Calculated properties

* amorphous SiO2 with 4.1 OH per nm², band of the rock of CH3 bonded to Si (mixed with the antisymmetric Si-C stretch of CH3 bonded to Si; the lower in wavenumber of 2 such; one mode per cell) at the reacting site after the step O-H* + SiMe3(OEt) → O-SiMe2(OEt)* + CH4, 1.5 nm² cell: PBEsol (remark: such values missed their lab check in r2SCAN+rVV10; one small patch, and a learned potential made the glass; the product may have lower forms) band position (harmonic approximation) 666 cm-1